Simulation summary

With r²SCAN+D3(BJ)+SOC, we obtain for the (111) surface of L12 YbAl₃ (9.7 Å thick film) a vacuum work function of 3.7 eV.
With r2SCAN, we obtain for Se substituting for S in Sc4S (space group R-3m) (1 in 7) an electronic density of states near the Fermi level (within about 0.4 eV) of 1.263 states/eV per atom.
Calculations on the (100) surface of TiVO₄ (space group I4₁md) (9.7 Å thick film) with HSE06 (remark: doubtful: it includes the strain energy of another functional's geometry) yield a surface energy σ of 0.5 J/m2.
Calculations on P_{Se} (site 4 of 8) in Cu₄Ga₃AlSe₈ (space group P1) (1 out of 16) with r2SCAN yield a calculated largest E_g near the Fermi energy of 0.837 eV and a calculated HOMO-LUMO energy gap ΔE_HL of 0.000 eV.
Calculations on In₄Al₂B₂SbAs₇ (space group Cm) with LDA (remark: doubtful: it includes the strain energy of another functional's geometry) yield an enthalpy of mixing ΔH_mix from the Amm2 end members In₂AlBAs₄ and In₂AlBSb₄ of 14.98 meV/atom.
With HSE06, we obtain for the (010) surface of Pd₅Se₄ (space group P2₁/c) (4.6 Å thick film) a vacuum work function of 5.4 eV.
Calculations on a film, in (001) orientation, of Co₂Pt (thickness ≈ 11 Å, Ni substituted for the outermost Co) with r2SCAN yield an electronic density of states near the Fermi level (within about 0.2 eV) of 0.953 states/eV per atom, an electron spin polarization in an energy window around E_F of -76.55 % and a largest atomic spin magnetic moment of 2.056 μ_B.
Calculations on neutral v_{Al} (site 3 of 4) in In₃GaAl₄N₈ (space group Cm) (periodic cell with 32 atoms) with HSE06 yield a calculated largest E_g near the Fermi energy of 1.539 eV, a calculated HOMO-LUMO energy gap ΔE_HL of 0.000 eV, a net spin magnetic moment per cell of 2.999 μ_B and a largest atomic spin magnetic moment of 0.505 μ_B.
With r2SCAN, we obtain for NiZn₂Al₆ (space group P-62m) a length of lattice vector a of 6.907 Å, a c lattice constant of 3.262 Å, a mass per unit volume of 4.328 g/cm³, a ⟨d_NN⟩ of 2.508 Å and a minimum interatomic distance of 2.437 Å.
Calculations on Ba₄Mg₅La (space group P4/mmm) with HSE06 yield a calculated bandgap energy of 0.0 eV.
With mBEEF, we obtain for W_{Mo} in VMoSb₄ (space group Cm) (1 out of 6) (remark: doubtful: it includes the strain energy of another functional's geometry) an energy of substitution of 0.7 eV.
With HSE06, we obtain for Mg₄CdHgSe₆ (space group P1) a volume per atom of 27 Å³ per atom.
With HSE06, we obtain for FrRb4H5 (space group Immm) a formation energy of -0.2 eV per atom.
With optB88-vdW, we obtain for the (110) surface of Pt2ZnSi2 (space group C2/m) (8.2 Å film) (remark: doubtful: it includes the strain energy of another functional's geometry) a surface energy σ of 1.5 J/m2.
With r2SCAN, we obtain for Au_{Pt} (site 1 of 5) in NbPt₁₂Zn₃ (space group P4/mmm) (1 out of 24) an energy of substitution of 1.0 eV.
Calculations on Cl_{S} (site 4 of 5) in Ge₄Sb₄S₅Te₅ (space group P1) (1 out of 10) with PBEsol yield a calculated HOMO-LUMO energy gap ΔE_HL of 0.000 eV.
With HISS, we obtain for CaY2Au2CuIn3 (space group Amm2) a calculated bandgap energy of 0.0 eV.
Calculations on Cd substituting for Ag in AgAs2 (space group P21/c) (1 in 8) with LDA (remark: doubtful: it includes the strain energy of another functional's geometry) yield an energy of substitution of 0.1 eV.
Calculations on Pb_{Ag} in AgFeS₂ (space group I-42d) (1 out of 16) with r²SCAN+rVV10 yield an energy of substitution of 0.0 eV.
Calculations on neutral v_{Rb} in Rb₂CN₂ (space group C2/m) (periodic cell with 35 atoms) with r2SCAN yield a calculated largest E_g near the Fermi energy of 3.369 eV and a calculated HOMO-LUMO energy gap ΔE_HL of 0.000 eV.
Calculations on the (100) surface of Ga₈Sn (space group I4/mmm) (8.7 Å thick film) with PBEsol yield a vacuum work function of 4.2 eV.
Calculations on the (010) surface of LaYO₄ (space group Cm) (4.0 Å thick film) with PBEsol yield a surface energy σ of 1.0 J/m2.
Calculations on Ga_{Al} (site 3 of 5) in Mo₂PtAl₉ (space group R3) (1 out of 36) with PET-MAD-S 1.6 (machine-learned potential) yield an energy of substitution of 0.2 eV.
With optB88-vdW, we obtain for neutral v_{Ga} (site 2 of 2) in Ba₂InGa₃ (space group Fmmm) (periodic cell with 24 atoms) an electronic density of states near the Fermi level (within about 0.4 eV) of 0.654 states/eV per atom.
Calculations on HfZrMo₂Si₂ (space group Pmn2₁) with SevenNet-l3i5 (machine-learned potential) yield a volume per atom of 17 Å³ per atom.
Calculations on a sheet of Hf3S3Se2Te (space group R3) (2 layers) with HSE06+D3 yield a ⟨d_NN⟩ of 2.599 Å, a vertical height h between the lowest and highest atoms of 9.643 Å and an average spacing between adjacent layers of 6.397 Å.
With HSE06+BSE, we obtain for a sheet of GeSe (space group R-3m) (2 layers) a binding energy E_b of the lowest-energy direct exciton of 0.354 eV and an optical gap (lowest bright exciton) of 1.119 eV.
Calculations on Al_{Sn} (4-fold site) in Ca₂Pt₄ZnSn₃ (space group C222) (1 out of 9) with BEEF-vdW yield an electronic density of states near the Fermi level (within about 0.4 eV) of 0.495 states/eV per atom.
Calculations on neutral v_{Zn} (site 2 of 4) in Cd₃Zn₄S₇ (space group Cm) (28-atom host supercell, chemical potentials taken from the elemental phases) with MS1 (remark: doubtful: it includes the strain energy of another functional's geometry) yield a ΔE_f of 4.2 eV.
With PBEsol+D3, we obtain for the (001) surface of HgPb₂Br₄ (space group C2/m) (21.7 Å thick film) an E_vac − E_VBM of 6.6 eV.
With r2SCAN, we obtain for the (110) surface of V₃Mn₂Co (space group P4/mmm) (4.0 Å thick film) (remark: doubtful: it includes the strain energy of another functional's geometry) a surface energy σ of 2.7 J/m2.
With r2SCAN, we obtain for neutral v_{Cu} in Ir₄Cu₃O₁₂ (space group Im-3) (periodic cell with 38 atoms) a mean outward relaxation of the nearest neighbours around the defect of 0.044 Å and a maximum host-atom displacement Δr_max of 0.091 Å.